Calculated properties

r2SCAN predicts that B(Mg)–Na(Mg) in magnesium oxide (charge -1, Cs symmetry, local vibrational mode: the 2nd highest of 3) (remark: its lab check passed, but had no case like this) has a Δω_harm (¹¹B→¹⁰B at defect B) of 25.0 cm⁻¹.
G0W0@ωB97X-D3(BJ)//ωB97X-D3(BJ) gives gaseous Te(iPr)F (name: fluoro(isopropyl)tellurium) (remark: not checked against measurements) an ionisation energy of occupied level 8, counted from the highest, degenerate levels grouped of 15.0 eV, an ionisation energy of occupied level 9, counted from the highest, degenerate levels grouped of 15.7 eV, an ionisation energy of occupied level 10, counted from the highest, degenerate levels grouped of 16.2 eV, an ionisation energy of occupied level 11, counted from the highest, degenerate levels grouped of 18.9 eV, an ionisation energy of occupied level 12, counted from the highest, degenerate levels grouped of 20.7 eV and an ionisation energy of occupied level 13, counted from the highest, degenerate levels grouped of 22.9 eV.
r²SCAN+rVV10 gives the band of the bend of OH bonded to Al (the higher in wavenumber of 2 such; one mode per cell) at the reacting site before the step Al-O-H* + Hf(NMe2)4 → Al-O-Hf(NMe2)3* + HNMe2 (earlier: AlMe3 monomer binds at O-H and loses Me as CH4, then H2O replaces the grafted group's Me with OH, releasing CH4 (twice)) on (101) surface of α-cristobalite SiO2 with 4.9 Q³ silanols/nm² (A_cell = 1.6 nm²) (remark: less sure, as it couples to atoms that were held) a contrib. of named motion to band of 60 %.
r2SCAN predicts that an O atom (bonded to 2 In and 2 Zn; 2.84 Å from the defect) at interstitial H (charge +1; as a hydroxyl; nearest metals Zn at 2.4 Å, In at 2.5 Å, In at 2.6 Å, In at 2.7 Å and In at 3.0 Å) in amorphous indium gallium zinc oxide with an atomic ratio of In:Ga:Zn = 5:1:6 (remark: not checked against measurements; a learned potential made the glass; the structure isn't a minimum in HSE06; without the cell's charged background, about 0.2 eV higher per unit of positive charge; with the core hole its sign may differ) has an initial-state contribution to the O 1s binding energy shift from the average over O atoms in the defect-free film of 0.07 eV and an initial-state chemical shift of the O 1s XPS binding energy from the same atom's defect-free value of 0.11 eV.
HSE06 (partly with r²SCAN force constants) + T-matrix and Boltzmann transport gives the Ge(Te) defect in zinc telluride (q = -2, without phonon-carrier scattering) (remark: the same calculation in r2SCAN missed its lab check on dopants that give free carriers; the defect's scattering is probably a little low; the change in the bonds probably reaches beyond the atoms calculated) a defect concentration nd that lowers κL by 10% at room temperature of 4.4e+19 per cm³ and a defect concentration nd that lowers κL by 50% at room temperature of 5.9e+20 per cm³.
r²SCAN+rVV10 predicts that the etch step (*Ge)GeF3 → *GeF + GeF2(g) (GeF2 leaving; once the site has reacted with 2 HF) on H-terminated Ge(110) (one H per surface Ge atom) (1.36 nm² slab model) (remark: this method missed its lab check on barriers) has a kinetic barrier of 0.75 eV.
ωB97X-D3(BJ) predicts that the transition state of the gas-phase ligand exchange Rh(Me-amd)(CO)2 + SiH2Cl2 → RhCl(CO)2 + SiH2ClN(C(CH3)(NCH3))(CH3) (singlet path; Me-amd: N,N'-dimethylacetamidinate) has an absolute value of the imaginary frequency of 59 cm⁻¹ and a sum of Hirshfeld charges on the atoms of the first reactant of 0.44 e.
HSE06//r²SCAN+rVV10 predicts that the initially clean SrO-terminated tetragonal SrTiO3(001) slab with 14.9 HF per square nanometre adsorbed (A = 1.21 nm² per surface cell) (remark: a rebuilt layer, which a real surface needn't reach) has a vacuum level shift relative to the unmodified surface, referenced to the electrostatic potential deep in the slab of 3.15 eV.
CCSD(T)//ωB97X-D3(BJ) gives the vapor-phase ligand metathesis of AlHCl2 with BH3 giving AlH2Cl and BH2Cl (remark: not checked against measurements) an enthalpy of reaction at 298 K of 60.4 kJ mol⁻¹.
r²SCAN+rVV10 predicts that Be+Hf co-substituted rocksalt AlN (cation-site fractions: 12.5% Be, 12.5% Hf) (0 GPa, Al36Be6Hf6N48 quasirandom supercell, single configuration) has a V/N_cation of 17.51 Å3.
r2SCAN predicts that Ru occupying an Al site at the coincidence-site-lattice Σ7 (321)[-111] symmetric tilt boundary in CsCl-type NiAl (optimal segregation site, A = 0.92 nm² per solute atom) has a smallest Ru-Ni spacing around the Ru solute of 2.52 Å, a smallest Ru-Al spacing around the Ru solute of 2.56 Å, a QTAIM charge of the Ru solute of -0.85 e, a m_Hirshfeld of the Ru solute of 0.00 μ_B and a ruthenium solute atomic volume from Voronoi analysis of 13.8 Å3.
harmonic transition-state theory on rev-vdW-DF2 predicts that the reaction CN* → C* + N* on Sc/Si-terminated ScSi(010) (axes c < a < b) (remark: this method missed its lab check on barriers) has a base-10 logarithm of the forward reaction rate constant in s⁻¹ at 200 °C of -8.1, a base-10 logarithm of the forward reaction rate constant in s⁻¹ at 300 °C of -4.6 and a base-10 logarithm of the forward reaction rate constant in s⁻¹ at 400 °C of -2.1.
LC-ωPBE-D3(BJ)/SMD//B3LYP-D4 with no outer waters predicts that the aqueous conversion of [Ce(C6H5O7)(OH)(H2O)4]⁻ (distorted dodecahedral, doublet, ligand bound by 1 alcohol OH and 2 carboxyl O, protonated at coordinated alcohol O) to [Ce(C6H5O7)(OH)(H2O)3]⁻ (pentagonal bipyramidal, doublet, ligand bound by 1 alcohol OH and 2 carboxyl O, protonated at coordinated alcohol O) (balanced by liquid water; ligand, in any protonation state: citrate) (remark: not checked against measurements) has a standard Gibbs energy change at 25 °C of -12.1 kJ mol⁻¹.
HSE06 on r²SCAN geometries gives Li interstitial at the 30° Shockley partial dislocation in silicon (Fd-3m) (Burgers vector 1/6⟨112⟩, line along ⟨110⟩, glide plane (111), core structure: glide set, with its core atoms paired along the line, one defect per 15.4 Å of line) (remark: the same calculation in r2SCAN missed its lab check) a defect–dislocation interaction energy, attraction counted as positive, Fermi energy 0.16 eV above the valence band edge of 0.44 eV and a defect–dislocation interaction energy, attraction counted as positive, Fermi energy 1.11 eV above the valence band edge of 0.44 eV.
RPBE on rescaled PBEsol geometries predicts that triangular 15-atom Ti islands on the (0001) surface of Ti (P63/mmc) (unreconstructed, one layer high on the crystal's own sites, 6×6 cell, one bounded by A steps (square microfacets) and one by B steps (triangular microfacets)) (remark: not checked against measurements; includes the corners and the periodic images) has an energy of the A-step island relative to the B-step island of 10.0 meV and an energy of the A-step island relative to the B-step island, per interatomic spacing along the perimeter of 0.6 meV.
optB88-vdW//rev-vdW-DF2 gives the reaction O2* → 2 O* on Ru(10-15) precovered with 1.2 dmpd per nm² (1.69 nm² cell, dmpd: 2,4-dimethylpentadienyl) (remark: the same calculation in rev-vdW-DF2 missed its lab check on clean surfaces' barriers) an activation energy of the reverse reaction from the separately adsorbed products of 3.49 eV.
LAK + defect scattering theory predicts that N(i)–V(Al) in tantalum trialuminide (I4/mmm) (Al vacancy on the 4d site, D0_22 structure) (remark: not checked against measurements; only the initial slope, as a whole at.% may add far less; spin-orbit coupling would change it) has an orientationally averaged specific residual resistivity (dilute limit) of 205 μΩ cm per at.%.
ωB97M-V//r²SCAN+rVV10 gives the etch reaction PbF2(s) + HCl(g) → PbFCl(g) + HF(g) of bulk PbF2 (Fm-3m) (remark: only r2SCAN+rVV10 has a lab check's verdict) an overall reaction energy, normalised to the number of atoms removed of 2.12 eV.
harmonic transition-state theory on r²SCAN+rVV10//rev-vdW-DF2 gives CH3CH2CCH* → CH3CH2CC* + H* on Co/Si-terminated CoSi2(110) (remark: the same calculation in rev-vdW-DF2 missed its lab check on barriers) a base-10 logarithm of the forward reaction rate constant in s⁻¹ at 200 °C of -4.8, a base-10 logarithm of the forward reaction rate constant in s⁻¹ at 300 °C of -1.6, a base-10 logarithm of the forward reaction rate constant in s⁻¹ at 400 °C of 0.6, a log10(k_rev/s⁻¹) at 300 °C, per site at unit coverages of 4.8 and a common logarithm of the reaction probability per molecule striking the surface from the gas at 300 °C of 0.0.
r²SCAN with a full core hole predicts that an O atom (neighbours Ga at 1.84 Å (which has 4 O), Zn at 1.87 Å (4 O), In at 2.19 Å (6 O); 2.65 Å from the defect) at an O vacancy (charge +2; the missing O was bonded to 2 In and 1 Zn; nearest metals In at 2.3 Å, In at 2.5 Å, Zn at 2.8 Å, Ga at 2.9 Å and Ga at 3.0 Å) in amorphous indium gallium zinc oxide with an atomic ratio of In:Ga:Zn = 2:1:3 (spectral broadening 1 eV, measured ZnO peak used as the energy calibration standard) (remark: not checked against measurements; a learned potential made the glass) has a X-ray absorption cross-section σ at O K-edge peak 1 of 2 of 0.99 Mb and a σ_peak (O K-edge, 2nd of 2 peaks) of 0.42 Mb.
r²SCAN ΔSCF on r²SCAN+rVV10 geometries predicts that a surface Zr atom (bonded to 6 O, and to O of the adsorbate; 1.5 Å below the adsorbate-free surface's top heavy atom) beside intact adsorbed BuPO3H2 on monoclinic ZrO2(-111) hydroxylated to 4.5 bridged OH groups/nm² (surface coverage 0.75 nm⁻²) (remark: its lab check passed, but had no case like this; at best metastable, as a reacted form is lower; less sure for a transition metal in a compound) has a Zr 3d5/2 relative binding energy (substrate line set to zero) of -0.11 eV, an initial-state part of BE(Zr 3d5/2) − BE(substrate Zr 3d5/2) of -0.24 eV and a final-state component of the Zr 3d5/2 CLS (referenced to the substrate line) of 0.13 eV.
HISS gives Ga at the Al site near the Al0.25Ga0.75N(0001) interface with Al2O3 on top (interface 1 between Al0.25Ga0.75N (Ga face, (0001)) and amorphous Al2O3, 1.7 Å into the Al2O3, 5 O nearest neighbours) (remark: one site in one model; a metastable level in HSE06; the same calculation in HSE06 missed its lab check) an ε(-1/-2) − E_VBM, Al0.25Ga0.75N of 4.22 eV.
optB88-vdW//rev-vdW-DF2 predicts that Ti(N(CH3)2)4 adsorbed on Si-terminated C54-TiSi2(111) precovered with 5.5 I per nm² (lateral cell area: 1.82 nm²) (remark: the same calculation in rev-vdW-DF2 missed its lab check on clean surfaces; the clean surface was searched harder than the layer; it binds differently on the clean surface) has an adsorption energy relative to that on the clean surface (positive = destabilized) of 1.00 eV.
optB86b-vdW on r²SCAN geometries gives Pd migration by the vacancy mechanism in TiC (Fm-3m) (on C's site, paired with a vacancy of C) (remark: not checked against measurements; activation energies built on it missed their lab check) a migration energy for three-dimensional diffusion of 2.73 eV and an E_saddle,max (solute hops) − E_min (solute–vacancy pair) of 0.91 eV.